Calculations on Fe$_5$Co$_4$Al [P4/mmm, no. 123] with r²SCAN yield an enthalpy of formation of -0.24 eV/atom.
Calculations on a (0001)-oriented gamma-indium sesquiselenide surface with r2SCAN+rVV10 (remark: perhaps lowered by a distortion) yield a surface energy σ of 0.37 J/m^2.
Calculations on a (310)-oriented Li$_3$GaH surface [Pm$\bar{3}$m, no. 221] with r²SCAN yield a surface energy σ of 0.52 J/m^2.
With r²SCAN, we obtain for a (211)-oriented Ta$_3$Nb surface [Pm$\bar{3}$n, no. 223] a surface energy σ of 2.50 J/m^2.
With the Boltzmann equation for a metal (on r2SCAN's electron-phonon coupling, with PBEsol's spin-orbit correction), we obtain for Na$_2$ScIn$_3$Te$_6$ [R$\bar{3}$m, no. 166] an electron mean free path λ at 300 K (r2SCAN, with any SOC correction) of 11.1 nm, a phonon-limited electrical resistivity at 300 K (r2SCAN, including any spin-orbit correction) of 62.83 μΩ·cm, a r2SCAN resistivity of a square wire of width 8 nm at 300 K, including any spin-orbit correction of 66.9 μΩ·cm, a Drude momentum relaxation time of electrons at 300 K in r2SCAN, with any spin-orbit coupling correction included of 11.4 fs, an electrical resistivity anisotropy ratio (max/min) of 61.17 and a phonon-limited resistivity along the most conductive direction at 300 K of 42.23 μΩ·cm.
With HSE06, we obtain for Ca2MgSiTe [P4/nmm] a magnetization M of 0.00 μB/atom.
With r²SCAN, we obtain for a (100)-oriented Ca$_6$Al$_4$Sb$_7$As surface [Pm, no. 6] a surface energy σ of 0.64 J/m^2.
Calculations on V$_6$AlAs [F4$_1$32, no. 210] with r²SCAN yield an atomic volume of 13.4 Å³ per atom.
Calculations on ScRu$_3$B [Pm$\bar{3}$m, no. 221] with Meep, on r2SCAN yield a wire grid polarizer contrast ratio at 365 nm of 41.5 dB and a wire-grid polarizer transmittance at 365 nm of 64 %.
With r²SCAN, we obtain for LiMg$_4$Cd$_4$ [P$\bar{3}$m1, no. 164] a spectral width of the hyperbolic region of 0.00 eV, a chroma of 2, a L* of 93, a CIE a* of 2, a color coordinate b* of -1 and a lowest principal plasma energy of 6.07 eV.
With r²SCAN, we obtain for Be2TiO4 [Cmce] a magnetization M of 0.00 μB/atom.
With r2SCAN+rVV10, we obtain for Mg$_3$Cd$_5$Sb$_8$ [P1, no. 1] a magnetization M of 0.00 μB/atom.